| compound | space group | theory | remark | B/G | longitudinal acoustic velocity [km s⁻¹] | speed of sound (transverse waves) [km s⁻¹] | average sound velocity [km s⁻¹] | Debye characteristic temperature [K] | minimum lattice thermal conductivity [W/m-K] |
|---|---|---|---|---|---|---|---|---|---|
| SrLaPd2In4 | Amm2, #38 | DFT (r2SCAN) | metallic, and in good metals electrons carry most of the heat | 2.55 | 3.57 | 1.81 | 2.03 | 209 | 0.48 |
| Mg3Si2 | C2/c, #15 | DFT (r2SCAN) | metallic, and in good metals electrons carry most of the heat | 3.50 | 5.74 | 2.61 | 2.94 | 328 | 0.85 |
| BaAu6Zn | R-3m, #166 | DFT (r2SCAN) | metallic, and in good metals electrons carry most of the heat | 4.79 | 2.92 | 1.18 | 1.34 | 141 | 0.37 |
| LaPtAlGe | Cmcm | DFT (r2SCAN) | metallic, and in good metals electrons carry most of the heat | 2.99 | 4.20 | 2.02 | 2.27 | 245 | 0.60 |